Calculated properties

Q: What does transition-state theory on HSE06-D3(BJ)//r2SCAN+rVV10 with a CCSD(T) cluster correction give for the etch step (*O)3SiF + H2O(g) → (*O)2SiF(OH) + *OH (H2O breaking the Si-O back bond; once the site has reacted with 1 HF) on bare α-quartz SiO2(0001), closed by siloxane bridges (1.44 nm² cell) (remark: r2SCAN+rVV10 missed its lab check on barriers)?
A: The log10 of the rate of crossing the barrier in s⁻¹ (from the gas at 1 Torr, per free site, 25 °C) is -19.1, the log10 of the rate of crossing the barrier in s⁻¹ (from the gas at 1 Torr, per free site, 250 °C) is -10.0, the log10 of the rate of crossing the barrier in s⁻¹ (from the gas at 1 Torr, per free site, 600 °C) is -5.1, the log10 of the rate constant of crossing the barrier in s⁻¹ (from the adsorbed state, 25 °C) is -13.0 and the log10 of the rate constant of crossing the barrier in s⁻¹ (from the adsorbed state, 250 °C) is -2.7.